Computed values

According to PBE, the Al_Si defect in rhombohedral Mg2SnSiO6 in R3 (1/7 substitution) has a calculated largest spacing between adjacent energy levels near the Fermi level of 3.415 eV and a calculated HOMO-LUMO gap of 0.000 eV.